{"formula": "IrF3", "sg": "R-3c", "xc": "rev-vdW-DF2", "d_min(F-F) [Å]": 2.813, "shortest F-Ir interatomic distance [Å]": 2.023}